Computed values

[DD-r2SCANH with spin-orbit coupling] perovskite LaLuO3: energy by which the lowest direct gap exceeds the band gap with the DD-r2SCANH functional = 0.09 eV
[a fit to the RPA's screening (on r2SCAN's bands)] Ag2ZnGaF7 (Imma): range-separation parameter μ = 1.44 Å⁻¹
[r2SCAN] NbAuAl2 (P4/mmm), (102) surface: surface energy σ = 1.15 J/m²
[r2SCAN+rVV10] Bi1 Te2 Th3 (P4/mmm, #123): volume = 29.0 Å³/atom
[r2SCAN] HfSnSe (P4/nmm): shear modulus μ = 55 GPa, E = 140 GPa
[r2SCAN] Ag1 S2 Y4 (R-3m, #166), neutral V(Y) center: total magnetic moment difference (cell with one vacancy minus perfect cell) = 1.06 μ_B
[r2SCAN+rVV10] Hg3CdTe4 (P-43m): calculated density = 7.32 g/cm³, ΔE vs. competing phases = 4 meV atom⁻¹, cohesive energy E_c = 1.94 eV/atom, total density of states (TDOS) at E_F = 0.00 per eV per atom
[r2SCAN+U] B1 Ni2 O5 V1 (P21212, #18), neutral Vac(O) center: total magnetic moment difference (cell with one vacancy minus perfect cell) = 0.00 μ_B